DFT results

Crystal; Functional; Ti-I bond distance to the departing ligand in the reactant complex [Å]; Total Wiberg-Mayer bond order to the leaving ligand; Relaxed force constant (1/compliance constant) of the scissile bond [N/m]; sum of Bader atomic charges over the leaving ligand in the reactant [e]; Vertical electronic dissociation energy (unrelaxed fragments) [kJ mol⁻¹]
the gas-phase reaction Ti(C5Me5)I3 → Ti(C5Me5)I2 + I; PBE0-D3(BJ); 2.602; 0.99; 135; -0.50; 292